Simulation summary

When a (101)-oriented surface of VPd6In (space group #123) (terminated by half a layer of Pd over PdIn and, on the other side, terminated by half a layer of Pd over Pd and VPd) is calculated with r2SCAN, the average surface formation energy is 1.81 J m-2 and the tensile surface stress averaged over both faces and all in-plane directions is 1.6 N/m.
We ran r2SCAN+rVV10 on a (100)-oriented surface of BiAsS3 (space group #62) (terminated by S over As (out of AsS), S, S (out of AsS) and 2 Bi) and found that its mean in-plane tensile surface stress is 0.4 N/m.
When the (001) surface of Bi3SbTe6 (space group P21/m) (ending in Te over Bi and Te, from the bulk band edges) is calculated with HSE06, the valence band maximum below the vacuum level is 5.05 eV.
We ran HSE06 on a substitutional S impurity at the O site in CaNb2O4 (space group #57) (Wyckoff 4d, x = 0.49, y = 0.64, z = 0.25) and found that its zero-phonon transition energy for hole capture by the q = -1 defect is 1.88 eV, its relaxation energy for hole capture in charge state -1 is 0.23 eV, its mean phonon energy of the q → q + 1 hole-capture transition with q = -1 is 57 meV, its lower bound on the electron–phonon coupling strength (Huang–Rhys S) for hole capture at defect charge -1 is 4.1, its classical nonradiative hole-trapping barrier (defect charge -1 before capture) is 2.94 eV and its free-to-bound emission peak (radiative hole capture, initial q = -1) is 1.65 eV.
We ran HSE06 on a (110)-oriented surface of cubic perovskite KMnF3 (terminated by half a layer of F over KMnF, from the bulk band edges) and found that its valence band maximum below the vacuum level is 6.74 eV.
We ran r2SCAN on a (100)-oriented surface of LaZn2PN4 (space group #121) (terminated by 2 N over LaZn2P) and found that its surface formation energy is 1.80 J m-2.
When interstitial C diffusion in α-quartz GeO2 (neutral charge state) is calculated with HSE06 (remark: this method missed its lab check), the E_m along [0 0 1] is 2.77 eV.
We ran HSE06 on a (001)-oriented surface of BaGe2O5 (space group #64) (terminated by Ba over 2 O, from the bulk band edges) and found that its valence band maximum below the vacuum level is 5.81 eV.
When a Bi vacancy defect in γ-BiB3O6 (at the chemical potential limit most favorable to the defect) is calculated with r2SCAN with HSE06 band edges, the formation energy at the VBM for charge state +1 is 2.85 eV, the formation energy at the VBM for charge state -2 is 7.21 eV and the formation energy at the VBM for charge state -3 is 9.18 eV.
We ran r2SCAN on a (121)-oriented surface of FeIr4 (space group #87) (terminated by FeIr4 over FeIr4) and found that its outward displacement of the outermost Ir atoms relative to the slab centre is -0.06 Å and its outward displacement of the outermost Fe atoms relative to the slab centre is 0.01 Å.
We ran HSE06 on a substitutional N impurity at the O site in BaSbO(BO3) (space group #62) (Wyckoff position 8d at (0.21, 0.51, 0.39)) and found that its charge-state transition level (0/1+) referenced to the VBM is 1.07 eV, its charge-state transition level (0/1+) under the CBM is 3.76 eV, its charge-state transition level (1-/0) referenced to the VBM is 1.39 eV and its charge-state transition level (1-/0) under the CBM is 3.45 eV.
When the Zn-Be pair (Zn_Al–Be_Al) in AlN is calculated with r2SCAN, the association energy (isolated defects minus complex) for Be_Al⁰ + Zn_Al¹⁺ → (Be_Al-Zn_Al)¹⁺ is 0.12 eV, the association energy (isolated defects minus complex) for Be_Al⁰ + Zn_Al⁰ → (Be_Al-Zn_Al)⁰ is 0.12 eV, the association energy (isolated defects minus complex) for Be_Al⁰ + Zn_Al¹⁻ → (Be_Al-Zn_Al)¹⁻ is 0.29 eV and the association energy (isolated defects minus complex) for Be_Al¹⁻ + Zn_Al¹⁻ → (Be_Al-Zn_Al)²⁻ is -0.52 eV.